- low-density a-InGaZnO4 model with ρ = 5.53 g·cm⁻³, O atom (bonded to 1 In, 1 Ga and 1 Zn; 3.31 Å from the defect) at an O vacancy (charge +2; the missing O was bonded to 3 Ga and 1 Zn; nearest metals Ga at 2.1 Å, Zn at 2.3 Å, Ga at 2.4 Å, Ga at 2.4 Å and Ga at 3.1 Å): r²SCAN (remark: not checked against measurements; a learned potential made the glass; without the cell's charged background, about 0.2 eV higher per unit of positive charge; with the core hole its sign may differ) O 1s BE shift (initial state only) vs. mean O BE of the defect-free film 0.28 eV, O 1s binding energy shift without final-state effects, relative to the same atom in the absence of the defect 0.52 eV